Calculated properties

Q: What does r2SCAN+rVV10 give for Li₃Ba₂HgSb₄ (P4̄m2, No. 115)?
A: The imaginary dielectric function ε_2 (interband only) at 3 eV is 14 and the imaginary dielectric function ε_2 (interband only) at 5 eV is 7.1.

Task: estimate the r2SCAN meta-GGA result for NdZn₂ (Imma, No. 74).
Answer: imaginary dielectric function ε_2 (interband only) at 0.5 eV 46, imaginary dielectric function ε_2 (interband only) at 0.75 eV 49, imaginary dielectric function ε_2 (interband only) at 1 eV 38, imaginary dielectric function ε_2 (interband only) at 1.25 eV 31, imaginary dielectric function ε_2 (interband only) at 1.5 eV 22 and imaginary dielectric function ε_2 (interband only) at 2 eV 17

Task: estimate the r2SCAN meta-GGA result for Sc₄AsPS₂ (P2/m, No. 10).
Answer: shortest Sc–P distance 2.61 Å, shortest Sc–S distance 2.65 Å and shortest Sc–As distance 2.66 Å

Q: What does r2SCAN+rVV10 shifted to the HSE06 gap give for TlPbSeCl (R3m, No. 160)?
A: The calculated E_onset − E_g is 0.34 eV, the threshold energy for direct absorption of 10 per micrometer is 2.78 eV, the linear absorption coefficient (direct transitions, 589 nm) is 1.5 per μm and the theoretical maximum power conversion efficiency of a 0.5 μm thick solar cell from direct absorption is 23.4 %.

Task: estimate the r2SCAN meta-GGA result for Y₃Ru (Pnma, No. 62).
Answer: Y 4d projected DOS at the Fermi level (states/eV per Y atom) 0.64 and Ru 4d projected DOS at the Fermi level (states/eV per Ru atom) 0.27

Q: What does r2SCAN+rVV10 shifted to the HSE06 gap give for C₁₄H₁₆N₂O₂S (P1̄, No. 2)?
A: The threshold energy for direct absorption of 1 per micrometer is 3.85 eV, the calculated E_onset − E_g is 0.08 eV, the threshold energy for direct absorption of 10 per micrometer is 3.86 eV, the linear absorption coefficient (direct transitions, 589 nm) is 0.00 per μm and the theoretical maximum power conversion efficiency of a 0.5 μm thick solar cell from direct absorption is 0.2 %.

Q: What does r2SCAN+U give for SrCo(SO₄)₂ (R3̄, No. 148)?
A: The total magnetic moment per atom is 0.25 μB/atom.

Q: What does r2SCAN meta-GGA give for Hf₄SbAsP₂ (P6̄m2, No. 187)?
A: The occupation n_5d per Hf atom is 3.2, the mean energy of the filled hafnium 5d states measured from the Fermi level is -3.34 eV, the occupation n_5s per Sb atom is 1.5, the mean energy of the filled antimony 5s states measured from the Fermi level is -10.07 eV, the occupation n_5p per Sb atom is 3.6 and the mean energy of the filled antimony 5p states measured from the Fermi level is -3.27 eV.

Q: What does r2SCAN meta-GGA give for Ti₂PdPt₃ (Cmmm, No. 65)?
A: The average interband ε₂ between 800 and 2500 nm is 39.

Task: estimate the r2SCAN meta-GGA result for Ti2Ga (P63/mmc).
Answer: absorption cross section per unit volume of a small sphere in water from 400 to 700 nm 13 μm²/μm³ and absorption cross section per unit volume of a small sphere in water from 700 to 1350 nm 4.3 μm²/μm³

Q: What does r2SCAN meta-GGA give for LaScAu₄In₂ (R3̄m, No. 166)?
A: The shortest Sc–Au distance is 2.79 Å, the shortest Au–In distance is 2.88 Å and the shortest La–Au distance is 3.15 Å.

Q: What does r2SCAN meta-GGA give for KPt₄Ge₄ (I422, No. 97)?
A: The electronic density of states at the Fermi level N(E_F) is 0.14 per eV per atom.

Q: What does r2SCAN meta-GGA give for Hf₈Pd₃Zn (P4/mmm, No. 123)?
A: The occupation n_5d per Hf atom is 3.1, the mean energy of the filled hafnium 5d states measured from the Fermi level is -1.86 eV, the occupation n_4d per Pd atom is 9.2, the mean energy of the filled palladium 4d states measured from the Fermi level is -3.93 eV, the occupation n_3d per Zn atom is 9.9 and the mean energy of the filled zinc 3d states measured from the Fermi level is -7.40 eV.

Q: What does r2SCAN meta-GGA give for NdPt₂ (Fd3̄m, No. 227)?
A: The mean Bader atomic volume of neodymium is 18.1 Å³ and the mean Bader atomic volume of platinum is 20.1 Å³.

Task: estimate the r2SCAN+rVV10 result for TlZnAsSe₃ (P2₁/m, No. 11).
Answer: electric field gradient V_zz at As -7.41 ×10²¹ V/m², electric field gradient asymmetry η at the arsenic nucleus 0.18, As NQCC (absolute value) 55.7 MHz and max. NQR freq. (As) 28.0 MHz

Q: What does HSE06 hybrid DFT give for NaCu₂F₆ (C2/m, No. 12)?
A: The calculated E_g is 0.90 eV.

Task: estimate the r2SCAN meta-GGA result for DyTiO3Cl (C2/m).
Answer: second-order elastic constant C11 187 GPa, second-order elastic constant C12 86.3 GPa, second-order elastic constant C13 67.7 GPa, second-order elastic constant C22 216 GPa, second-order elastic constant C23 59.7 GPa and second-order elastic constant C33 135 GPa

Q: What does r2SCAN meta-GGA give for MgTiTa (P4/nmm, No. 129)?
A: The L* value is 79, the a* coordinate in CIELAB color space is 9, the yellowness (b*) is 2 and the chroma (C*_ab) is 10.

Q: What does r2SCAN meta-GGA give for La₅Mg₄Ga₄ (I4/m, No. 87)?
A: The formation energy from the elements is -0.46 eV/atom.

Task: estimate the r2SCAN meta-GGA result for Mg₄InGa₃ (P4/mmm, No. 123).
Answer: shortest Mg–Ga distance 2.90 Å and shortest Mg–In distance 3.00 Å

Task: estimate the r2SCAN meta-GGA result for Sr₂Rh₉B₆ (P6/mmm, No. 191).
Answer: atomic volume 13.8 Å^3/atom

Q: What does r2SCAN meta-GGA give for Ag2Ga3Al3 (C2/m)?
A: The occupation n_3p per Al atom is 2.1 and the mean energy of the filled aluminum 3p states measured from the Fermi level is -4.29 eV.

Q: What does r2SCAN+rVV10 give for Co₂Te₂BrCl (Pmm2, No. 25)?
A: The electric field gradient V_zz at Br is -20.8 ×10²¹ V/m², the electric field gradient asymmetry η at the bromine nucleus is 0.07, the Br NQCC (absolute value) is 155 MHz, the max. NQR freq. (Br) is 77.8 MHz, the electric field gradient V_zz at Cl is -9.89 ×10²¹ V/m² and the electric field gradient asymmetry η at the chlorine nucleus is 0.53.

Q: What does r2SCAN meta-GGA give for Zr₈Co₂Ru (C2/m, No. 12)?
A: The number of interstitial electrons per formula unit is 0.06.

Q: What does r2SCAN meta-GGA give for Sr₂LaMg₂In₂ (R3̄m, No. 166)?
A: The bare conduction-electron plasma energy E_p is 2.38 eV, the lowest principal unscreened plasma frequency is 2.30 eV, the lowest plasmon energy is 10.24 eV, the localized surface plasmon resonance quality factor −ε_1/ε_2 at 633 nm is 0.07, the solar absorptivity of the opaque material is 44 % and the light transmittance τ_v of a 10 nm layer is 33 %.

Q: What does r2SCAN+U shifted to the HSE06 gap give for Fe2V4O13 (P21/c)?
A: The n_∞ is 2.07, the optical dielectric constant is 4.30, the n(589 nm) is 2.17, the birefringence Δn at long wavelengths is 0.044, the Δn(589 nm) is 0.045 and the V_d is 15.

Task: estimate the r2SCAN+rVV10 result for C₄H₇K₃O₁₂P₂ (P1̄, No. 2).
Answer: second-order elastic constant C11 27.6 GPa, second-order elastic constant C12 14.1 GPa, second-order elastic constant C13 13.8 GPa, second-order elastic constant C22 26.1 GPa, second-order elastic constant C23 17.8 GPa and second-order elastic constant C33 64.6 GPa

Q: What does r2SCAN meta-GGA give for ZrMnRhIr (F4̄3m, No. 216)?
A: The magnitude of the Mn spin magnetic moment with spin-orbit coupling is 4.10 μ_B, the magnitude of the Rh spin magnetic moment with spin-orbit coupling is 0.54 μ_B, the magnitude of the Ir spin magnetic moment with spin-orbit coupling is 0.38 μ_B and the total spin magnetic moment with spin-orbit coupling is 5.01 μB per formula unit.

Q: What does r2SCAN meta-GGA give for MgPdAu₆ (Fmmm, No. 69)?
A: The imaginary dielectric function ε_2 (interband only) at 0.5 eV is 80, the imaginary dielectric function ε_2 (interband only) at 0.75 eV is 27, the imaginary dielectric function ε_2 (interband only) at 1 eV is 11, the imaginary dielectric function ε_2 (interband only) at 1.25 eV is 7.4, the imaginary dielectric function ε_2 (interband only) at 1.5 eV is 6.4 and the imaginary dielectric function ε_2 (interband only) at 2 eV is 8.0.

Q: What does r2SCAN meta-GGA give for Ti₅Ga₂As (Amm2, No. 38)?
A: The worst-axis resistivity scaling figure of merit ρ_0 × λ is 47.3 ×10⁻¹⁶ Ω m².

Task: estimate the r2SCAN meta-GGA result for Hf₃C₂N (Immm, No. 71).
Answer: second-order elastic constant C11 531 GPa, second-order elastic constant C12 111 GPa, second-order elastic constant C13 134 GPa, second-order elastic constant C22 562 GPa, second-order elastic constant C23 111 GPa and second-order elastic constant C33 527 GPa

Q: What does r2SCAN meta-GGA give for LiNpBe₂H₈ (P3̄m1, No. 164)?
A: The magnetic moment at the Np site is 3.27 μ_B.